Crystal  System  Functional  Remark  Relative energy (polar Pca2_1 film = 0) [meV per formula unit]
antipolar orthorhombic (Pbca) ZrO2 with Zn on 3.12% of the cation sites and compensating vacancies on 1.56% of the O sites  clamped to the polar phase's (001) plane at 0% biaxial strain, in its own lowest orientation, one quasi-random Zr31ZnO63 cell  r2SCAN+rVV10  not checked against measurements  -8.2